DFT results

The (110) face of strontium indium phosphide SrInP [P4/nmm, #129] (9.1 Å film) was studied in r2SCAN, where its work function equals 3.86 eV. Al substituting for Ni (14-fold site) in Ni2Ge [P63/mmc] (25% Al) was studied in optB86b-vdW, where its density of states within about 0.4 eV of the Fermi level equals 0.370 states/eV per atom. Cd substituting for Ga (site 3 of 4) in Ga4AlPSb4 [R3m] (1 in 12) was studied in N12, where its substitution energy equals 0.85 eV. Within PBEsol+DMFT, NbMn intermetallic [Pm-3m, #221] is found to have a largest lasting moment of a d shell in the paramagnet of 0.133 μB, a largest instantaneous moment of a d shell of 1.851 μB and a mass enhancement of the quasiparticles of 1.257. Sr₂AgPdNi₂Au₆ [C2, #5] was studied in PBEsol, where its formation energy equals -0.35 eV per atom. the magnesium zinc cobalt fluoride Mg₂ZnCoF₈ [P-1, #2] was studied in MACE-MPA-0 (machine-learned potential), where its volume equals 11.9 Å³ per atom. Within MACE-MPA-0 (machine-learned potential), Fe4CoPt2Ni [P4mm] (remark: without LO-TO splitting) is found to have a highest zone-center phonon of 237 cm⁻¹. A 2D form of Ga₂SeS [R3m, #160] (2 layers) was studied in HSE06@PBE, where its calculated smallest direct gap equals 2.649 eV. Within HSE06, SrYAgSTe2 [Cmcm] is found to have a volume of 27.9 Å³ per atom. A Li-for-Zn substitution in cadmium zinc selenide Cd₃ZnSe₄ [P-43m, #215] (1 in 4) was studied in r2SCAN, where its lattice constant a equals 6.024 Å, its mean distance from the doped site to its 4 nearest neighbours equals 2.537 Å and its change in volume per atom equals 0.092 %. Within r2SCAN, the neutral Au self-interstitial in Y₄AuAg₃ intermetallic [P4/mmm, #123] (32-atom cell) is found to have a largest shift of a host atom of 1.241 Å. Within TPSS, a neutral S vacancy in 2H-CrS2 [P63/mmc] (24-atom cell) (remark: doubtful) is found to have a net spin moment of the cell of 4 μB and a largest spin moment on one atom of 1.570 μB. Cu₄Al₃ intermetallic [R3m, #160] was studied in PET-OMat-S (machine-learned potential), where its formation energy equals -0.06 eV per atom. Within PBEsol, a (10-10)-cut slab of chromium palladium phosphide CrPdP (about 11 Å thick, with W for the outermost Cr) is found to have a density of states within about 0.2 eV of the Fermi level of 0.599 states/eV per atom, a spin polarisation near the Fermi level of 20.74 % and a largest spin moment on one atom of 2.853 μB. Neutral N on the C site in HfTi₄C₂N₃ [C2/m, #12] (30-atom cell) was studied in optPBE-vdW, where its density of states within about 0.4 eV of the Fermi level equals 0.359 states/eV per atom. Br substituting for Se in CaLaSe2 [I41/amd] (1 in 16) was studied in HSE06, where its density of states within about 0.4 eV of the Fermi level equals 0.322 states/eV per atom. HfNbCS [P-6m2, #187] was studied in rev-vdW-DF2, where its density of states within about 0.4 eV of the Fermi level equals 0.345 states/eV per atom. The (010) face of manganese ruthenium cobalt arsenide Mn₃Ru₂CoAs₃ [Amm2, #38] (11.0 Å film) was studied in PBEsol, where its density of states within about 0.2 eV of the Fermi level equals 0.743 states/eV per atom, its spin polarisation near the Fermi level equals -22.91 % and its largest spin moment on one atom equals 3.590 μB. Within HSE06, an Al-for-Ga substitution in Ga₂Se₂Te [I4₁md, #109] (1 in 12) (remark: doubtful: it includes the strain energy of another functional's geometry) is found to have a substitution energy of -0.61 eV. Within r2SCAN, Pd₂Cd₃In₃ intermetallic [Amm2, #38] is found to have a density of states within about 0.4 eV of the Fermi level of 0.298 states/eV per atom. Within AM05, a Cd-for-Al substitution (site 1 of 5) in InAl₅AsSb₅ [P3m1, #156] (1 in 20) (remark: doubtful) is found to have a net spin moment of the cell of 0.000 μB and a largest spin moment on one atom of 0.000 μB. Within r2SCAN, a Sb-for-Zr substitution in AlB2-type ZrB₂ [P6/mmm, #191] (4.17% Sb) is found to have a lattice constant a of 3.167 Å, a lattice constant c of 3.577 Å, a mean distance from the doped site to its 12 nearest neighbours of 2.612 Å and a change in volume per atom of 0.672 %. Within PBEsol, Ca₂GaGeAs [P2₁/m, #11] (remark: doubtful: it relaxed to a cell whose proportions differ from the given one's by over 8%) is found to have a density of states within about 0.4 eV of the Fermi level of 0.156 states/eV per atom. Within PBEsol, the zirconium rhodium germanide Zr₄RhGe [I422, #97] (remark: without LO-TO splitting) is found to have a highest zone-center phonon of 245 cm⁻¹. Within r2SCAN, the (100) face of CaSc₂Zn₉ intermetallic [C2/m, #12] (8.5 Å film) is found to have a mean distance to the nearest neighbour of 2.641 Å, a distance between the film's outermost nuclei of 7.135 Å and a shortest distance between two atoms of 2.492 Å. Within r2SCAN+D3(BJ), the (001) surface of theta-CuGa2 [P4/mmm] (17.3 Å film) (remark: doubtful: it includes the strain energy of another functional's geometry) is found to have a surface energy of 1.39 J/m². Within HSE06, the neutral Bi self-interstitial in Ge₃Bi₂S₆ [R3m, #160] (33-atom cell, from the pure elements) (remark: doubtful: it includes the strain energy of another functional's geometry) is found to have a formation energy of 0.82 eV. Within r2SCAN, a C-for-O substitution (site 1 of 3) in barium cobalt oxide Ba₅Co₅O₁₄ [P-3m1, #164] (1 in 14) (remark: doubtful) is found to have a substitution energy of 5.93 eV. Within BEEF-vdW, the rhodium tantalum oxide RhTaO₄ [P2/c, #13] is found to have a hole mass (harmonic mean over directions) of 1.612 m_e. A 2D form of zirconium titanium telluride ZrTi₂Te₆ [P-31m, #162] (2 layers) was studied in SCAN+rVV10, where its calculated band gap equals 0.00 eV. The (110) face of chalcopyrite CuBSe₂ [I-42d, #122] (5.6 Å film) was studied in WC (remark: doubtful: it includes the strain energy of another functional's geometry), where its surface energy equals 0.41 J/m². Within r2SCAN+SOC, a neutral vacant Pt site (next to 11 Pt and 1 Te) in platinum telluride Pt₈Te [I4/mmm, #139] (27-atom cell) is found to have a density of states within about 0.4 eV of the Fermi level of 0.910 states/eV per atom.